DFT results

crystal  symmetry  case  theory  remark  result
LuTiGa  P4/nmm  -  MACE-MPA-0 (machine-learned potential)  doubtful: it relaxed to a cell whose proportions differ from the given one's by over 8%  shear modulus (Hill average) 41.31 GPa; Young's modulus (Hill average) 106.3 GPa; elastic constant C11 124.9 GPa; elastic constant C12 78.13 GPa; elastic constant C13 55.65 GPa; elastic constant C33 124.1 GPa
Ga2In5As2Sb5  R3m  -  MACE-MPA-0 (machine-learned potential)  -  lowest optical phonon at the zone centre (negative if imaginary) 21.03 cm⁻¹
MgHfPtZn  F-43m  +0.75% (001) biaxial strain  TM  -  volume 16.6 Å³/atom
potassium polonide  I4/mmm  -  DD-r2SCANH+SOC  -  calculated band gap 2.65 eV
CoNi5  P4/mmm  -0.8% strain applied along the [110] axis  DFT-PBEsol  without LO-TO splitting  top optical phonon 300 cm-1
bcc sulfur hexafluoride  -  -  HSE06+D3  without LO-TO splitting  top optical phonon 900 cm-1
AgCuAl2  P6_3mc  -  DFT-HSE06  -  density of states within about 0.2 eV of the Fermi level 0.213 states/eV per atom
MnGaP2O8  C2  -  DFT-r2SCAN  -  lowest optical phonon at the zone centre (negative if imaginary) 85.41 cm⁻¹
GaB2P3  P3m1  (0001)-plane biaxial strain: +1.6%, cell clamped out of plane  DFT-PBEsol  -  energy relative to the unstrained cell 6.048 meV/atom; mean in-plane stress, positive in tension 4.380 GPa
InGa3AlSb5  R3m  (0001)-plane biaxial strain: +2%, cell clamped out of plane  r2SCAN+SOC  -  energy relative to the unstrained cell 8.956 meV/atom; mean in-plane stress, positive in tension 2.263 GPa
BaAgIn2Ge  Imm2  -  optB86b-vdW  -  volume 26.1 Å³/atom
Pt2SO  Fmmm  -  TASK  -  calculated band gap 0.16 eV
ZrOTe  P4/nmm  -  PET-OMAD-S (machine-learned potential)  without LO-TO splitting  top optical phonon 531 cm-1
MgZnGeSe3S  P1  -  DFT-r2SCAN  -  volume 24.3 Å³/atom
NaAgPtBr6  P312  -  SevenNet-0 (machine-learned potential)  -  bulk modulus 17 GPa
Li2GeMoN4  I-4  +2% (001) biaxial strain  DFT-r2SCAN  without LO-TO splitting  top optical phonon 925 cm-1
K2GaH5  P4/mmm  -  DFT (LDA)  -  lowest optical phonon at the zone centre (negative if imaginary) 92.64 cm⁻¹
LiTlCl2  Cmcm  -3% (010) biaxial strain  sX-LDA  -  calculated smallest direct gap 4.047 eV
Ir3InAl2  P4/mmm  -  HSE12s  -  volume 14.3 Å³/atom
Co4Rh  I4/m  -  GAM  -  density of states within about 0.4 eV of the Fermi level 1.161 states/eV per atom; spin polarisation near the Fermi level -74.70 %; largest spin moment on one atom 1.926 μB
KLi2Sb  Pmmn  -  PET-OMAD-S+D3(BJ) (machine-learned potential)  -  energy of formation -0.60 eV/atom
Y2ErAuZn2  P-3m1  -  HSE12  doubtful  volume 22.9 Å³/atom
NiCu2Sn4  C2/m  +2% strain applied along the [001] axis  r2SCAN+rVV10  -  volume 18.8 Å³/atom
NbPt2  Fd-3m  -  DFT-PBEsol  -  calculated band gap 0.00 eV